[HSE06 hybrid DFT] orthorhombic Rh2AgZn3 (010) surface (Cmmm, orthorhombic), 12.7 Å film: near-Fermi-level density of states (DOS, window half-width ≈ 0.2 eV) = 0.187 states/eV per atom
[HSE06 hybrid DFT] FeCo4Pt, thin (10-10)-oriented layer, about 10 Å thick, with Ni for the outermost Co: net magnetization = 1.64 μ_B/atom
[B1WC] monoclinic KAlS2 (C2, monoclinic): calculated widest DOS gap near the Fermi level EF = 4.537 eV, calculated occupied-unoccupied gap = 4.537 eV
[r²SCAN+SOC] trigonal K2NbCl6 (10-10) surface (P-3m1, trigonal), 11.9 Å film: surface energy = 0.12 J/m^2
[HSE06 hybrid DFT] monoclinic MgV2P2O10 (C2/m, monoclinic) (remark: doubtful): calculated widest DOS gap near the Fermi level EF = 3.598 eV
[r2SCAN meta-GGA] rhombohedral TaSiC2 (R3m, rhombohedral), neutral Va_C defect (site 6 of 8), 48-atom cell, from the pure elements: E_form = 0.86 eV
[HSE06 hybrid DFT] tetragonal Cu3In (I4/mmm, tetragonal): near-Fermi-level density of states (DOS, window half-width ≈ 0.2 eV) = 0.220 states/eV per atom, mean magnitude of the group velocity on the Fermi surface = 15.20 10⁵ m/s
[HSE12] orthorhombic In2SnMoO8 (010) surface (Cmmm, orthorhombic), 10.4 Å film: calculated electronic band gap = 2.73 eV
[r²SCAN+rVV10] Sc5Rh4Sn (P4/mmm), neutral Rh-on-Sn antisite, 40-atom cell, from the pure elements (remark: doubtful): E_form = -0.20 eV
[HSEsol] AgBF5 (P4/n): calculated electronic band gap = 0.00 eV
[SevenNet-0 (machine-learned potential)] MnRh3Ga2 (P-3m1) (remark: without LO-TO splitting): highest Γ-point phonon frequency = 211 cm-1
[r2SCAN meta-GGA] Nb6Ni7, thin (10-11)-oriented layer, about 8 Å thick, with Zr for the outermost Nb: near-Fermi-level density of states (DOS, window half-width ≈ 0.2 eV) = 1.071 states/eV per atom
[DFT-LDA] rhombohedral Bi2Se2Te (R3m, rhombohedral), atomically thin sheet, 2 layers (remark: doubtful): conduction band minimum below the vacuum level = 4.75 eV
[DFT (PBEsol)] NaLi3O4 (Cm): ⟨ε∞⟩ = 2.789, isotropically averaged refractive index n(λ → ∞) = 1.670
[HSE06 hybrid DFT] tetragonal Pd20Ag3Au (I4/mmm, tetragonal): calculated electronic band gap = 0.00 eV
[r2SCAN meta-GGA] NbPtSi (Pnma), Hf substituting for Nb, 1 in 8: near-Fermi-level density of states (DOS, window half-width ≈ 0.4 eV) = 0.506 states/eV per atom
[DFT (PBEsol)] NiBi2 (Pa-3), Sb substituting for Bi, 1 in 16: near-Fermi-level density of states (DOS, window half-width ≈ 0.4 eV) = 0.511 states/eV per atom
[N12] tetragonal BaRh2P2 (I4/mmm, tetragonal): near-Fermi-level density of states (DOS, window half-width ≈ 0.4 eV) = 0.684 states/eV per atom
[DFT (PBEsol)] ZrHfO4 (I41/a): enthalpy of formation = -3.59 eV atom⁻¹
[DFT (PBEsol)] tetragonal Rb2TeBr4I2 (I4/m, tetragonal): hole effective mass mh* harmonically averaged over directions = 1.075 m_e, Voigt–Reuss–Hill shear modulus = 4.52 GPa, E_Hill = 11.90 GPa, C11 = 17.14 GPa, C12 = 4.68 GPa
[r²SCAN+D3(BJ)-ATM] orthorhombic V2TiO5 (Cmcm, orthorhombic): largest atomic spin magnetic moment = 1.597 μB
[HSE06 hybrid DFT] monoclinic K6H4ClF (C2/m, monoclinic): enthalpy of formation = -0.94 eV atom⁻¹
[PET-OMat-S (machine-learned potential)] monoclinic MnPd4Pt (C2/m, monoclinic) (remark: not the ground state): Voigt–Reuss–Hill shear modulus = 51.13 GPa, E_Hill = 134.2 GPa, highest Γ-point phonon frequency of the simulation cell = 210.6 cm-1, energy of mixing ΔE_mix (reference states: MnPt5 and MnPd5, both in space group C2/m) = -12.91 meV per atom, polycrystalline Poisson's ratio ν (Hill average) = 0.312, polycrystalline longitudinal sound velocity = 3.896 km s⁻¹
[MACE-MPA-0 (machine-learned potential)] monoclinic La2Co5IrRh4 (C2/m, monoclinic): vt (polycrystal) = 2.271 km s⁻¹, Debye temperature from elastic constants = 299.3 K